a-InGaZnO$_4$ at a low density of 5.53 g/cm³, O atom (bonded to 2 In and 2 Zn; 3.47 Å from the defect) at an O vacancy (charge 0; the missing O was bonded to 1 Ga and 2 Zn; nearest metals Ga at 1.4 Å, Zn at 1.8 Å, Ga at 2.9 Å, Zn at 3.1 Å and Ga at 3.8 Å) / HSE06 on r²SCAN geometries (remark: such values missed their lab check; a learned potential made the glass) / oxygen-17 quadrupolar coupling C_Q -3.32 MHz